DFT results

cubic indium(III) oxide, Si_In–N_O pair, charge +1, spin 1/2, on the In site with 6 O at a mean 2.19 Å, about C1 symmetry, nucleus: In with 1 N at 2.12 Å and 4 O at 2.17 to 2.22 Å, 2.12 Å from the atom with the most spin
functional: HSE06
remark: this charge is never the stable one; the isotropic part lacks core polarization
isotropic part of the ¹¹⁵In hyperfine interaction: -260 MHz
axial component of the ¹¹⁵In hyperfine tensor, (A∥ − a_iso)/2: -3.58 MHz